First-principles data

a free-standing (01-12) film of 6 cation layers cut from α (corundum, R-3c) Ga2O3, indexed on a 5.0 × 5.0 × 13.4 Å cell, bare by r²SCAN+rVV10 (remark: not checked against measurements) => mean bond length of surface oxygen with 3 cation neighbours 1.94 angstrom, mean net Bader charge of surface O coordinated to 3 metal atoms -1.26 e, mean bond length of surface oxygen with 4 cation neighbours 2.02 angstrom, mean net Bader charge of surface O coordinated to 4 metal atoms -1.29 e
the gas-phase reaction Si(OCH3)3(CH2CH2CH3) + SiH(OSiH3)3 → Si(OCH3)2(CH2CH2CH3)(Si(OSiH3)3) + CH3OH, second reactant: a molecular model of a hydride; surface modeled: silica by PBE0-D3(BJ)//ωB97X-D3(BJ) (remark: not checked against measurements) => enthalpy change of the reaction at 298 K 115.6 kJ/mol
the reaction CH3C(CH2)CH2* → CH3C(CH)CH2* + H* on Mo(321) by optB88-vdW//rev-vdW-DF2 (remark: not checked against measurements) => energy change of the surface reaction, each species adsorbed on its own -0.25 eV
bare tetragonal SrTiO3(001), SrO-ended, etch step *OH + *OH → *O + H2O(g) (H2O forming from OH and a neighbouring OH; once the site has reacted with 2 HCl), 1.21 nm² cell by ωB97M-V//r²SCAN+rVV10 (remark: not checked against measurements; the initial surface may have a lower form; the product is barely a minimum) => E_rxn to the adsorbed product state 0.46 eV